First-principles data

* (110) surface of germanium with every outermost atom terminated by a single hydrogen atom, etch step (*Ge)(*GeH)2GeF + HCl(g) → (*GeH)2GeClF + *GeH (HCl breaking the Ge-Ge back bond), 1.36 nm² cell: HSE06-D3(BJ)//r2SCAN+rVV10 (remark: r2SCAN+rVV10 missed its lab check on barriers) forward barrier from the adsorbed state 1.89 eV, relative TS energy (separated reactants = 0) 1.55 eV, reverse activation barrier 1.74 eV